First-principles data

[r²SCAN] Cd2Be2S3Se [Amm2], at 5 GPa: calculated smallest direct gap = 2.160 eV
[LDA] Pb3CdTe4 [Cmmm, No. 65]: calculated band gap = 0.0 eV
[GW (G0W0@HSE06)] Zr2SnS2Se4 [P3m1, No. 156]: calculated smallest direct gap = 2.010 eV
[r²SCAN] Pd4CuGaP [P4/mmm, No. 123]: density of states within about 0.2 eV of the Fermi level = 0.434 states/eV per atom
[HSE06] SrAl2S4 [I422, No. 97]: lattice constant a = 7.499 Å, lattice constant c = 5.893 Å, density = 2.704 g/cm³, mean distance to the nearest neighbour = 2.388 Å, mean distance from Al to its 4 nearest neighbours = 2.257 Å
[HSE06] TaMoSi2P2 [P4mm, No. 99]: density of states within about 0.2 eV of the Fermi level = 0.222 states/eV per atom
[PET-OMat-S (machine-learned potential)] beta-Ag2CdI4 [I-42m, No. 121], +1.2% biaxial strain in the (100) plane (remark: without LO-TO splitting): highest zone-center phonon = 132 cm-1
[r²SCAN] Ti2GeN [R-3m, No. 166]: volume = 13 Å³/atom